Computed values

CoFe<sub>4</sub>MgO<sub>8</sub> [R3m] by r2SCAN+U and HSE06 => largest shear thickness coupling k2 0.2 %, largest clamped film e31f 0.21 C/m², largest harvesting figure 0.32 GPa